Compound & Space group & System & Functional & Remark & Enthalpy difference with respect to the Amm2 structure [meV/atom] \\
\hline
KLaHf$_{2}$O$_{6}$ & Amm2 & P = 8 GPa, initial space group Cm & DFT-PBE & doubtful: it includes the strain energy of another functional's geometry & 0.020 \\